Relaxed structures from a DFT study of these cases:
- O on C's site with added H near the interface of nitrided SiO2 on the polar faces of 4H-SiC
- O on C's site near the interface of nitrided SiO2 on the polar faces of 4H-SiC

They can include metastable forms and reference structures, such as a clean host or a free molecule. Learned potentials proposed many of the starting structures, and made any amorphous part.

A periodic cell (C82H4N13O63Si122, charge +2, net moment 1 μB), relaxed in r2SCAN:
284
Lattice="11.0972 0 0 -0.4268 11.089 0 -0.4669 -0.38 26.8402" pbc="T T T"
C 7.966 0.715 0.533
C 2.008 2.072 0.709
C 6.326 6.525 0.748
C 3.267 7.3 0.69
C 0.19 7.962 0.678
C 10.112 2.954 0.783
N 4.985 1.387 0.926
C 1.2 5.074 0.857
N 8.358 8.802 0.887
N 5.384 9.581 0.867
N 2.431 10.263 0.948
N 10.525 10.985 0.896
N 7.076 3.618 0.97
N 4.174 4.293 0.979
N 9.233 5.837 1.006
Si 7.083 10.025 1.232
Si 1.558 0.34 1.339
Si 9.706 1.154 1.28
Si 6.663 1.912 1.334
Si 3.736 2.598 1.349
Si 5.01 7.864 1.261
Si 1.976 8.563 1.321
Si 10.03 9.303 1.275
Si 0.745 3.347 1.403
Si 8.759 4.147 1.411
Si 5.824 4.788 1.425
Si 2.927 5.527 1.416
Si -0.175 6.263 1.448
Si 8.032 7.088 1.389
Si 4.12 10.771 1.351
C 1.555 0.396 3.249
C 9.659 1.153 3.194
C 6.689 1.867 3.237
C 4.976 7.784 3.193
C 1.974 8.512 3.236
C 10.108 9.256 3.213
C 7.105 10.041 3.175
C 3.693 2.599 3.263
C 0.726 3.354 3.28
C 8.813 4.102 3.29
C 5.838 4.838 3.3
C 2.865 5.576 3.292
C -0.135 6.303 3.311
C 7.963 7.07 3.273
C 4.12 10.745 3.256
Si 0.268 1.631 3.844
Si 6.681 8.309 3.843
Si 8.808 10.511 3.805
Si 6.257 0.152 3.867
Si 3.266 0.88 3.881
Si 8.382 2.371 3.869
Si 5.409 3.099 3.887
Si 2.435 3.842 3.897
Si 10.526 4.578 3.904
Si 7.538 5.34 3.906
Si 4.568 6.072 3.894
Si 1.575 6.796 3.896
Si 9.671 7.547 3.88
Si 3.696 9.014 3.855
Si 0.709 9.757 3.851
C 0.26 1.643 5.747
C 8.796 10.518 5.722
C 6.252 0.145 5.782
C 3.256 0.876 5.818
C 8.385 2.371 5.774
C 5.414 3.097 5.786
C 2.431 3.843 5.791
C 10.529 4.594 5.796
C 7.542 5.335 5.796
C 4.569 6.068 5.79
C 1.576 6.801 5.799
C 9.673 7.553 5.786
C 6.683 8.291 5.764
C 3.698 9.008 5.779
C 0.707 9.767 5.803
Si 1.527 0.428 6.292
Si 10.05 9.294 6.286
Si 9.654 1.142 6.366
Si 6.686 1.866 6.41
Si 3.715 2.613 6.397
Si 0.717 3.367 6.384
Si 8.815 4.099 6.396
Si 5.84 4.827 6.412
Si 2.872 5.566 6.407
Si -0.135 6.322 6.4
Si 7.962 7.054 6.402
Si 4.99 7.782 6.411
Si 2.011 8.508 6.414
Si 7.105 10.005 6.389
Si 4.128 10.724 6.415
H 0.106 9.16 7.882
O 1.318 0.628 8.129
C 9.663 1.138 8.257
C 6.695 1.855 8.305
C 3.714 2.565 8.279
C 0.721 3.352 8.275
C 8.817 4.096 8.274
C 5.847 4.808 8.307
C 2.887 5.537 8.293
C -0.135 6.303 8.292
C 8.002 7.041 8.304
C 5.013 7.763 8.309
C 2.018 8.453 8.336
C 10.173 9.351 8.262
C 7.176 9.984 8.292
C 4.188 10.702 8.313
Si 10.916 -0.012 8.947
Si 7.974 0.631 8.94
Si 2.02 2.154 8.882
Si 10.076 2.864 8.869
Si 7.128 3.584 8.941
Si 1.176 5.088 8.899
Si 9.266 5.793 8.946
Si 8.416 8.742 8.945
Si 5 1.345 8.951
Si 4.148 4.308 8.955
Si 6.283 6.531 8.951
Si 3.33 7.236 8.975
Si 5.463 9.468 8.96
Si 0.388 7.886 9.072
Si 2.632 10.043 9.092
C 2.046 2.03 10.714
C 10.094 2.831 10.714
C -0.072 -0.094 10.81
C 8.007 0.623 10.832
C 5.006 1.342 10.841
C 7.149 3.584 10.833
C 1.179 5.091 10.758
C 9.288 5.788 10.842
C 6.296 6.53 10.842
C 8.454 8.769 10.822
C 4.158 4.304 10.858
C 3.305 7.242 10.877
C 0.31 7.995 10.908
C 5.449 9.466 10.856
C 2.471 10.185 10.937
Si 0.736 3.318 11.162
Si 1.622 0.372 11.521
Si 9.72 1.147 11.45
Si 6.715 1.862 11.458
Si 3.724 2.577 11.469
Si 8.872 4.053 11.456
Si 5.88 4.806 11.493
Si 2.863 5.514 11.515
Si -0.11 6.238 11.534
Si 8.009 7.032 11.452
Si 5.013 7.734 11.518
Si 10.143 9.273 11.49
Si 7.148 9.99 11.472
Si 4.19 10.705 11.512
Si 2.031 8.456 11.553
C 0.759 3.306 12.882
C 9.748 1.156 13.336
C 6.704 1.869 13.32
C 8.02 7.048 13.307
C 3.704 2.589 13.371
C 8.92 4.036 13.366
C 5.922 4.817 13.398
C 2.844 5.482 13.443
C 4.992 7.707 13.431
C 1.993 8.458 13.41
C 10.139 9.305 13.385
C 7.138 9.995 13.352
C 4.17 10.694 13.384
C 1.616 0.398 13.495
C -0.108 6.232 13.465
Si 0.381 1.82 13.913
Si 8.425 2.346 13.941
Si 2.235 3.715 13.906
Si -0.355 4.36 13.923
Si 7.68 5.319 13.941
Si 6.285 0.149 13.979
Si 3.361 0.872 14.029
Si 5.442 3.114 14.008
Si 9.696 7.572 13.977
Si 6.723 8.25 13.993
Si 3.712 8.965 13.967
Si 8.826 10.543 13.964
Si 4.573 5.946 14.075
Si 1.589 6.708 14.124
Si 0.743 9.725 14.098
C 0.755 3.276 15.206
O 7.97 5.449 15.546
H 6.735 8.248 15.471
O 3.661 0.959 15.646
O 8.419 2.181 15.574
O 3.509 8.928 15.583
O 8.581 10.735 15.591
N 6.33 0.405 15.711
O 4.569 5.67 15.705
N 9.517 7.778 15.677
N 5.392 3.096 15.759
N 0.755 9.417 15.833
N 1.653 6.78 15.886
Si 7.952 0.75 16.225
Si 5.079 1.458 16.321
H 0.737 3.248 16.294
Si 2.153 8.424 16.329
Si 9.001 6.319 16.451
O 10.375 5.44 16.695
Si -0.611 8.776 16.722
Si 5.028 4.49 16.754
Si 0.624 6.244 17.206
O 6.143 5.17 17.719
O 0.04 7.677 17.733
O 7.941 0.872 17.796
O 3.921 3.924 17.831
O 8.234 6.775 17.762
O 2.606 8.406 17.85
O 9.767 9.692 17.837
O 4.924 1.52 17.93
Si 6.883 6.353 18.54
O 1.167 5.645 18.626
O 5.961 7.677 18.69
O 0.287 0.647 18.837
Si 4.001 2.591 18.771
O 2.524 1.981 18.972
Si 10.017 10.469 19.236
Si 7.629 0.383 19.303
O 6.032 10.342 19.326
Si 2.478 8.849 19.389
O 2.08 10.415 19.378
Si 1.729 0.734 19.582
Si 5.545 8.837 19.749
O 9.008 -0.254 19.809
O 7.442 5.814 19.945
Si 0.689 6.369 20.047
O 3.958 8.774 20.017
O 10.148 6.217 20.126
O 1.437 7.829 20.11
O 7.417 1.735 20.156
O 4.63 2.83 20.227
O -0.37 9.797 20.566
Si 8.81 5.525 20.765
O 8.93 3.898 20.88
O 6.248 8.445 21.143
O 1.424 0.853 21.183
Si 7.923 2.715 21.358
O 1.2 5.639 21.403
Si 5.126 2.628 21.75
Si 0.21 10.663 21.836
O 6.55 3.385 21.924
O 5.416 1.077 22.147
O 8.572 6.151 22.227
O 7.576 10.444 22.17
O 8.661 1.845 22.514
Si 6.597 9.212 22.505
O 10.523 0.033 22.778
O 3.982 3.135 22.761
O 1.256 9.891 22.808
Si 8.971 0.331 23.002
Si 1.297 5.785 23.003
O 5.287 9.806 23.238
O 2.357 6.923 23.446
Si 5.26 0.236 23.518
Si 7.719 6.626 23.491
O 7.328 8.18 23.468
O 1.822 4.38 23.578
O 6.383 5.722 23.663
O -0.097 6.148 23.731
O 3.704 0.228 23.878
Si 3.183 3.67 24.045
Si 2.025 10.355 24.161
O 8.626 0.023 24.577
O 4.583 7.327 24.743
O 6.124 0.867 24.765
O 4.194 4.686 24.8
Si 5.291 5.868 24.83
O 8.622 6.544 24.814
Si 2.983 7.531 24.794
O 2.558 9.062 24.953
O 1.493 0.131 25.133
O 2.648 2.538 25.079
Si 10.115 6.066 25.078
O -0.067 2.168 25.201
O 8.247 2.386 25.344
Si 7.585 0.878 25.486
O 9.976 4.485 25.461
Si 1.412 1.66 25.66
Si 9.718 2.925 25.795
O 2.496 6.706 26.123
O -0.302 7.158 26.117
O 6.136 5.855 26.21
H 0.78 4.704 26.606

A periodic cell (C82H4N13O63Si122, charge +2, net moment 1 μB), relaxed in r2SCAN:
284
Lattice="11.0972 0 0 -0.4268 11.089 0 -0.4669 -0.38 26.8402" pbc="T T T"
C 8.006 0.708 0.543
C 2.044 2.065 0.709
C 6.364 6.519 0.739
C 3.303 7.294 0.682
C 0.225 7.953 0.679
C 10.148 2.944 0.793
N 5.027 1.388 0.914
C 1.234 5.061 0.863
N 8.398 8.793 0.887
N 5.43 9.574 0.855
N 2.47 10.257 0.94
N 10.564 10.976 0.901
N 7.115 3.615 0.97
N 4.213 4.294 0.965
N 9.27 5.828 1.008
Si 5.05 7.857 1.246
Si 7.127 10.017 1.236
Si 1.597 0.332 1.339
Si 9.747 1.142 1.296
Si 6.704 1.909 1.334
Si 3.777 2.598 1.335
Si 2.012 8.558 1.313
Si 10.068 9.294 1.282
Si 4.165 10.767 1.331
Si 0.781 3.333 1.414
Si 8.797 4.139 1.418
Si 5.863 4.785 1.418
Si 2.964 5.521 1.408
Si 8.069 7.081 1.387
Si -0.14 6.253 1.451
C 1.604 0.386 3.249
C 9.707 1.136 3.219
C 6.733 1.864 3.235
C 3.736 2.604 3.244
C 5.017 7.776 3.177
C 2.012 8.507 3.23
C 10.148 9.244 3.216
C 7.152 10.032 3.18
C 4.172 10.743 3.228
C 0.764 3.335 3.296
C 8.851 4.092 3.296
C 5.876 4.836 3.293
C 2.901 5.57 3.286
C -0.101 6.291 3.314
C 8 7.062 3.273
Si 3.324 0.882 3.85
Si 6.719 8.301 3.841
Si 3.745 9.015 3.821
Si 8.856 10.49 3.836
Si 6.305 0.148 3.855
Si 0.322 1.607 3.872
Si 8.428 2.358 3.878
Si 5.451 3.099 3.878
Si 2.474 3.836 3.894
Si 10.564 4.564 3.91
Si 7.575 5.333 3.908
Si 4.603 6.069 3.884
Si 1.609 6.789 3.884
Si 9.707 7.54 3.892
Si 0.741 9.751 3.853
C 3.757 9.022 5.736
C 6.309 0.147 5.766
C 3.339 0.891 5.756
C 0.332 1.6 5.806
C 8.438 2.351 5.781
C 5.457 3.103 5.776
C 2.463 3.842 5.789
C 10.566 4.572 5.801
C 7.574 5.325 5.798
C 4.593 6.07 5.784
C 1.603 6.802 5.792
C 9.702 7.538 5.792
C 6.711 8.284 5.764
C 0.754 9.758 5.804
C 8.856 10.478 5.759
Si 1.653 0.398 6.294
Si 2.072 8.523 6.317
Si 9.701 1.103 6.393
Si 6.729 1.869 6.402
Si 3.759 2.624 6.385
Si 0.753 3.344 6.392
Si 8.846 4.084 6.397
Si 5.867 4.831 6.408
Si 2.89 5.571 6.396
Si -0.118 6.309 6.391
Si 7.984 7.047 6.409
Si 5.012 7.786 6.397
Si 10.119 9.252 6.4
Si 7.142 9.997 6.395
Si 4.187 10.744 6.376
O 1.956 0.477 8.136
H 1.013 9.015 8.142
C 2.057 8.634 8.248
C 9.652 1.101 8.273
C 6.707 1.876 8.298
C 3.75 2.63 8.275
C 0.74 3.295 8.278
C 8.828 4.075 8.277
C 5.843 4.827 8.303
C 2.856 5.577 8.286
C -0.146 6.271 8.285
C 7.954 7.03 8.311
C 4.958 7.792 8.301
C 10.08 9.205 8.318
C 7.121 9.991 8.297
C 4.194 10.762 8.288
Si 7.957 0.629 8.946
Si 5.022 1.4 8.938
Si 2.084 2.143 8.881
Si 10.081 2.82 8.878
Si 7.125 3.596 8.94
Si 4.149 4.349 8.949
Si 1.162 5.071 8.903
Si 9.227 5.777 8.945
Si 6.246 6.543 8.947
Si 5.429 9.497 8.95
Si 3.275 7.268 8.97
Si 8.356 8.749 8.959
Si 2.563 10.3 8.963
Si 0.084 7.904 9.071
Si 10.303 10.905 9.06
C 2.02 2.041 10.713
C 10.063 2.822 10.723
C 7.961 0.631 10.841
C 4.979 1.372 10.828
C 7.12 3.597 10.833
C 1.144 5.095 10.757
C 9.25 5.792 10.845
C 6.247 6.543 10.841
C 8.383 8.767 10.848
C 5.392 9.486 10.846
C 2.398 10.249 10.827
C -0.162 -0.116 10.902
C 4.125 4.328 10.854
C 3.248 7.275 10.854
C 0.242 8.003 10.898
Si 0.705 3.32 11.158
Si 1.556 0.391 11.517
Si 9.665 1.146 11.484
Si 6.682 1.877 11.461
Si 3.692 2.597 11.468
Si 8.842 4.054 11.459
Si 5.846 4.819 11.495
Si 2.824 5.533 11.505
Si -0.148 6.241 11.534
Si 7.96 7.036 11.462
Si 4.966 7.753 11.505
Si 1.964 8.497 11.489
Si 10.064 9.268 11.539
Si 7.094 9.999 11.479
Si 4.134 10.739 11.473
C 0.722 3.312 12.88
C 6.662 1.883 13.322
C 7.974 7.05 13.319
C 4.114 10.712 13.35
C 9.701 1.168 13.367
C 3.667 2.606 13.367
C 8.883 4.042 13.372
C 5.884 4.829 13.401
C 2.806 5.5 13.431
C 4.943 7.72 13.416
C 1.945 8.49 13.361
C 10.085 9.301 13.419
C 7.085 10.004 13.358
C 1.573 0.408 13.489
C -0.147 6.241 13.462
Si 0.34 1.83 13.917
Si 2.197 3.73 13.9
Si -0.39 4.368 13.922
Si 3.662 8.983 13.935
Si 6.233 0.16 13.968
Si 3.314 0.886 14.017
Si 8.38 2.356 13.96
Si 5.401 3.126 14.009
Si 7.643 5.324 13.95
Si 9.65 7.571 13.993
Si 6.673 8.258 13.992
Si 8.775 10.549 13.981
Si 4.533 5.959 14.073
Si 1.551 6.73 14.101
Si 0.697 9.737 14.092
C 0.726 3.288 15.204
H 6.675 8.248 15.471
O 3.614 0.969 15.634
O 8.359 2.189 15.592
O 7.944 5.444 15.556
O 3.461 8.951 15.55
O 8.522 10.734 15.606
N 6.272 0.409 15.703
O 4.532 5.68 15.705
N 9.481 7.771 15.693
N 5.347 3.105 15.759
N 0.719 9.425 15.826
N 1.627 6.799 15.866
Si 7.892 0.751 16.23
Si 5.029 1.467 16.315
H 0.711 3.264 16.293
Si 2.122 8.441 16.319
Si 8.978 6.308 16.462
O 10.36 5.439 16.692
Si 10.458 8.775 16.723
Si 4.995 4.5 16.757
Si 0.609 6.25 17.193
O 6.117 5.177 17.717
O 0.028 7.681 17.727
O 7.884 0.863 17.801
O 3.9 3.934 17.845
O 8.222 6.759 17.78
O 2.594 8.425 17.834
O 9.748 9.692 17.842
O 4.884 1.519 17.923
O 1.164 5.65 18.609
Si 6.867 6.342 18.554
O 5.955 7.672 18.71
O 0.279 0.645 18.835
Si 3.983 2.596 18.779
O 2.503 1.995 18.987
Si 10.007 10.47 19.238
Si 7.609 0.379 19.314
Si 2.466 8.854 19.379
O 6.017 10.335 19.355
O 2.075 10.422 19.379
Si 1.718 0.738 19.586
O 8.999 -0.245 19.806
Si 5.531 8.828 19.769
O 7.432 5.792 19.954
Si 0.685 6.366 20.035
O 3.941 8.764 20.016
O 10.145 6.203 20.113
O 1.424 7.831 20.094
O 7.408 1.733 20.164
O 4.634 2.816 20.228
O -0.378 9.799 20.567
Si 8.811 5.514 20.763
O 8.935 3.888 20.884
O 1.414 0.855 21.186
O 6.224 8.433 21.168
Si 7.925 2.708 21.363
O 1.204 5.641 21.392
Si 5.135 2.618 21.751
Si 0.211 10.659 21.838
O 6.554 3.383 21.928
O 5.435 1.071 22.159
O 8.588 6.151 22.223
O 7.586 10.428 22.167
O 8.663 1.833 22.515
Si 6.605 9.203 22.52
O 10.529 0.022 22.787
O 3.987 3.123 22.755
O 1.27 9.892 22.802
Si 8.976 0.32 23.003
Si 1.31 5.78 22.993
O 5.309 9.806 23.27
O 2.376 6.914 23.436
Si 5.28 0.237 23.536
Si 7.739 6.618 23.492
O 7.347 8.171 23.474
O 1.835 4.374 23.567
O 6.403 5.713 23.657
O -0.079 6.143 23.73
O 3.72 0.226 23.883
Si 3.194 3.666 24.039
Si 2.042 10.35 24.157
O 8.632 0.01 24.576
O 4.603 7.319 24.737
O 6.142 0.873 24.783
O 4.21 4.682 24.789
Si 5.311 5.859 24.823
O 8.643 6.527 24.813
Si 3.003 7.522 24.785
O 2.576 9.053 24.941
O 1.512 0.122 25.134
O 2.665 2.536 25.077
Si 10.138 6.056 25.08
O -0.043 2.156 25.203
O 8.277 2.377 25.352
Si 7.608 0.873 25.495
O 10.007 4.475 25.467
Si 1.436 1.651 25.662
Si 9.748 2.916 25.803
O 2.518 6.7 26.117
O -0.279 7.149 26.118
O 6.162 5.843 26.2
H 0.805 4.682 26.612

A periodic cell (C82H4N13O63Si122, charge +2, net moment 1 μB), relaxed in r2SCAN:
284
Lattice="11.0972 0 0 -0.4268 11.089 0 -0.4669 -0.38 26.8402" pbc="T T T"
C 7.978 0.702 0.524
C 2.023 2.062 0.692
C 6.343 6.512 0.739
C 3.287 7.286 0.665
C 0.206 7.948 0.657
C 10.125 2.941 0.773
C 1.216 5.066 0.841
N 5.406 9.564 0.842
N 5.005 1.379 0.903
N 8.367 8.785 0.866
N 2.448 10.252 0.924
N 10.54 10.971 0.878
N 7.094 3.607 0.966
N 4.194 4.291 0.954
N 9.249 5.823 1.002
Si 5.029 7.849 1.247
Si 10.037 9.285 1.248
Si 7.1 10.009 1.222
Si 1.573 0.326 1.309
Si 9.716 1.138 1.263
Si 6.681 1.902 1.328
Si 3.758 2.596 1.315
Si 1.996 8.545 1.287
Si 4.144 10.756 1.315
Si 0.761 3.341 1.381
Si 8.776 4.134 1.41
Si 5.843 4.779 1.417
Si 2.945 5.519 1.401
Si -0.16 6.251 1.443
Si 8.046 7.074 1.384
C 1.575 0.378 3.238
C 9.666 1.131 3.176
C 6.705 1.855 3.233
C 3.717 2.605 3.223
C 4.994 7.771 3.18
C 2.001 8.485 3.192
C 10.11 9.231 3.173
C 7.126 10.025 3.17
C 4.152 10.724 3.212
C 0.746 3.35 3.256
C 8.831 4.086 3.29
C 5.856 4.828 3.293
C 2.883 5.564 3.28
C -0.12 6.29 3.306
C 7.978 7.055 3.269
Si 3.326 0.882 3.797
Si 0.264 1.636 3.789
Si 6.698 8.295 3.842
Si 3.713 9.001 3.83
Si 0.709 9.696 3.777
Si 8.832 10.484 3.813
Si 6.279 0.138 3.858
Si 8.4 2.354 3.872
Si 5.429 3.093 3.881
Si 2.454 3.833 3.881
Si 10.544 4.566 3.904
Si 7.556 5.327 3.908
Si 4.584 6.063 3.887
Si 1.592 6.782 3.887
Si 9.685 7.534 3.887
C 3.329 0.886 5.706
C 0.266 1.639 5.691
C 0.713 9.691 5.687
C 8.834 10.478 5.738
C 6.269 0.134 5.776
C 8.413 2.344 5.782
C 5.429 3.091 5.784
C 2.448 3.834 5.78
C 10.554 4.567 5.798
C 7.56 5.32 5.799
C 4.58 6.063 5.785
C 1.59 6.795 5.793
C 9.689 7.539 5.789
C 6.694 8.28 5.762
C 3.709 9.004 5.756
Si 1.578 0.375 5.875
Si 9.688 1.099 6.369
Si 6.704 1.856 6.407
Si 3.723 2.606 6.384
Si 0.744 3.335 6.381
Si 8.836 4.08 6.401
Si 5.853 4.824 6.412
Si 2.878 5.567 6.402
Si -0.126 6.305 6.402
Si 7.978 7.047 6.409
Si 4.996 7.782 6.405
Si 2.014 8.518 6.395
Si 10.11 9.262 6.385
Si 7.123 9.994 6.392
Si 4.135 10.721 6.387
H 1.572 0.302 7.409
C 9.736 1.095 8.272
C 6.712 1.859 8.306
C 3.715 2.57 8.283
C 0.745 3.288 8.282
C 8.835 4.082 8.28
C 5.847 4.815 8.307
C 2.873 5.565 8.29
C -0.129 6.302 8.287
C 7.988 7.046 8.309
C 4.988 7.781 8.306
C 1.987 8.551 8.319
C 10.151 9.282 8.303
C 7.123 9.999 8.297
C 4.097 10.743 8.309
O 1.585 0.355 8.761
Si 7.986 0.625 8.946
Si 10.092 2.838 8.888
Si 7.135 3.592 8.946
Si 1.168 5.095 8.902
Si 9.268 5.801 8.943
Si 8.405 8.771 8.95
Si 5.007 1.367 8.962
Si 2.064 2.175 8.998
Si 4.146 4.335 8.958
Si 6.272 6.547 8.951
Si 3.292 7.28 8.965
Si 0.291 8.011 8.975
Si 5.419 9.491 8.956
Si 2.504 10.162 9.08
Si 10.455 10.949 9.056
C 10.088 2.833 10.734
C 7.992 0.635 10.841
C 2.049 2.08 10.807
C 7.14 3.598 10.838
C 1.163 5.103 10.761
C 9.272 5.8 10.843
C 6.274 6.546 10.844
C 8.417 8.78 10.841
C -0.119 -0.101 10.899
C 4.992 1.367 10.852
C 4.147 4.327 10.864
C 3.277 7.27 10.87
C 0.28 8.018 10.878
C 5.414 9.488 10.855
C 2.434 10.221 10.927
Si 0.718 3.349 11.201
Si 9.697 1.155 11.488
Si 6.704 1.878 11.467
Si 3.722 2.609 11.512
Si 8.863 4.067 11.465
Si 5.869 4.824 11.498
Si 2.845 5.538 11.513
Si -0.125 6.272 11.517
Si 7.988 7.045 11.456
Si 4.987 7.75 11.514
Si 1.983 8.476 11.537
Si 10.111 9.263 11.527
Si 7.122 10 11.479
Si 4.161 10.73 11.513
Si 1.591 0.395 11.572
C 0.731 3.33 12.917
C 6.687 1.885 13.33
C 7.998 7.059 13.315
C 9.725 1.174 13.37
C 3.693 2.613 13.403
C 8.901 4.051 13.379
C 5.904 4.832 13.405
C 2.825 5.503 13.443
C 4.969 7.723 13.428
C 1.969 8.481 13.401
C 10.112 9.31 13.417
C 7.112 10.01 13.359
C 4.143 10.713 13.386
C 1.594 0.416 13.529
C -0.127 6.252 13.464
Si 0.357 1.843 13.946
Si 2.215 3.74 13.928
Si -0.378 4.388 13.945
Si 7.66 5.334 13.95
Si 6.263 0.163 13.984
Si 3.342 0.89 14.049
Si 8.404 2.363 13.964
Si 5.43 3.131 14.025
Si 9.674 7.58 13.992
Si 6.7 8.263 13.995
Si 3.687 8.98 13.963
Si 8.802 10.553 13.982
Si 4.553 5.963 14.079
Si 1.568 6.73 14.118
Si 0.719 9.736 14.114
C 0.74 3.301 15.235
H 6.707 8.258 15.474
O 8.392 2.195 15.597
O 7.949 5.457 15.558
O 3.487 8.941 15.58
O 8.553 10.741 15.608
N 6.307 0.414 15.718
O 3.644 0.972 15.665
O 4.551 5.679 15.71
N 9.498 7.779 15.694
N 5.385 3.108 15.775
N 0.737 9.423 15.847
N 1.638 6.793 15.884
Si 7.927 0.758 16.237
Si 5.065 1.471 16.333
H 0.728 3.274 16.324
Si 2.138 8.434 16.334
Si 8.985 6.319 16.462
O 10.362 5.443 16.698
Si -0.627 8.776 16.733
Si 5.012 4.501 16.763
Si 0.613 6.249 17.202
O 6.127 5.177 17.729
O 0.032 7.679 17.741
O 7.917 0.872 17.808
O 3.906 3.932 17.84
O 8.229 6.769 17.781
O 9.749 9.691 17.847
O 4.915 1.527 17.942
O 2.601 8.415 17.853
O 1.165 5.645 18.616
Si 6.875 6.35 18.553
O 5.959 7.677 18.702
O 0.294 0.64 18.835
Si 3.997 2.601 18.782
O 2.523 1.987 18.997
Si 10.014 10.471 19.239
Si 7.624 0.386 19.318
Si 2.477 8.848 19.395
O 6.033 10.339 19.352
O 2.086 10.416 19.397
Si 1.729 0.733 19.593
O 9.013 -0.233 19.82
Si 5.542 8.832 19.764
O 7.437 5.801 19.955
Si 0.689 6.363 20.039
O 3.955 8.767 20.026
O 10.149 6.209 20.122
O 1.436 7.823 20.111
O 7.412 1.739 20.168
O 4.643 2.844 20.23
O -0.373 9.79 20.564
Si 8.812 5.522 20.767
O 8.934 3.897 20.896
O 1.411 0.85 21.191
O 6.243 8.429 21.157
Si 7.928 2.712 21.37
O 1.206 5.623 21.389
Si 5.134 2.623 21.75
Si 0.208 10.65 21.836
O 6.557 3.376 21.945
O 5.416 1.069 22.14
O 8.582 6.166 22.223
O 7.573 10.434 22.169
O 8.673 1.833 22.515
Si 6.597 9.203 22.513
O 10.524 0.006 22.787
O 3.983 3.122 22.755
O 1.263 9.877 22.799
Si 8.974 0.317 23.001
Si 1.304 5.774 22.987
O 5.287 9.8 23.244
O 2.365 6.914 23.425
Si 5.262 0.231 23.514
Si 7.728 6.625 23.491
O 7.33 8.177 23.482
O 1.828 4.374 23.574
O 6.399 5.711 23.655
O -0.091 6.136 23.715
O 3.706 0.22 23.874
Si 3.189 3.662 24.038
Si 2.031 10.341 24.151
O 8.626 0.009 24.575
O 4.596 7.315 24.72
O 6.126 0.866 24.759
O 4.206 4.675 24.789
Si 5.303 5.856 24.819
O 8.633 6.534 24.812
Si 2.997 7.517 24.772
O 2.568 9.047 24.942
O 1.497 0.116 25.124
O 2.654 2.528 25.07
Si 10.126 6.052 25.064
O -0.062 2.153 25.187
O 8.252 2.376 25.337
O 9.986 4.471 25.449
Si 7.587 0.87 25.479
Si 1.418 1.647 25.644
Si 9.725 2.913 25.783
O 2.52 6.683 26.1
O -0.281 7.14 26.1
O 6.147 5.845 26.2
H 0.795 4.706 26.591
